Calculated properties

rhombohedral AuK₃S₂ [R3̄c], temperature: 30
functional: Boltzmann equation in r²SCAN
mean lattice thermal conductivity at 30 K by the Boltzmann equation in r2SCAN: 51.23 W/(m K)
lattice thermal conductivity in its worst direction at 30 K by the Boltzmann equation in r2SCAN: 47.33 W/(m K)
ratio of the best direction's lattice thermal conductivity to the worst's at 30 K by the Boltzmann equation in r2SCAN: 1.25
mean width of the phonons, as a share of their frequency, at 30 K by the Boltzmann equation in r2SCAN: 0.09 %
share of the lattice thermal conductivity that is tunnelling between modes at 30 K by the Boltzmann equation in r2SCAN: 0.03 %